Computed values

HSE run on SnAl2O4F2 (space group Pnma, orthorhombic) finished: calculated band gap = 5.03 eV
isotropic Eliashberg theory in r²SCAN run on Ti2Ge3Si (space group C2221, orthorhombic) finished: superconducting temperature by isotropic Eliashberg theory in r2SCAN, with any correction for spin-orbit coupling = 0.0 K
r²SCAN run on Al3FeY3Si2 (space group P-62m, hexagonal) finished: density = 4.44 g/cm³, energy above competing phases = 6 meV/atom, cohesive energy = 4.78 eV/atom, states at Fermi level = 0.17 per eV per atom
r²SCAN run on Nd3Pr2Se6 (space group C2/m, monoclinic) finished: contrast of the reflectance between polarisations at 633 nm = 4 points
r²SCAN run on Au11Sr3 (space group Immm, orthorhombic), (123) surface finished: surface energy = 0.68 J/m²
r²SCAN+rVV10 run on Os3Te8 (space group R-3, rhombohedral) finished: energy of formation = -0.04 eV per atom
r²SCAN run on Fe6VTi (space group P4/mmm, tetragonal) finished: density = 7.35 g/cm³, energy above competing phases = 28 meV/atom, cohesive energy = 4.79 eV/atom, states at Fermi level = 0.45 per eV per atom
Boltzmann equation in r²SCAN run on HgBeSe2 (space group I-42d), temperature: 300 finished: mean lattice thermal conductivity at 300 K by the Boltzmann equation in r2SCAN = 1.54 W/(m K), lattice thermal conductivity in its worst direction at 300 K by the Boltzmann equation in r2SCAN = 1.43 W/(m K), ratio of the best direction's lattice thermal conductivity to the worst's at 300 K by the Boltzmann equation in r2SCAN = 1.12, mean width of the phonons, as a share of their frequency, in r2SCAN at 300 K = 3.2 %, share of the lattice thermal conductivity that is tunnelling between modes in r2SCAN at 300 K = 8.15 %